DFT results

compound & space group & functional & spectral bandwidth of optical hyperbolicity [eV] & C*_ab & L* & redness (a*) & CIE 1976 colour parameter b* & lowest plasma energy ħω_p over all polarisations [eV] \\
\hline
MgCuGe & Pnma & r2SCAN+rVV10 & 0.00 & 7 & 73 & 5 & -5 & 4.07 \\
trigonal Zr2NCl2 & No. 164 & r²SCAN & 1.22 & 8 & 73 & -1 & 8 & 0.42 \\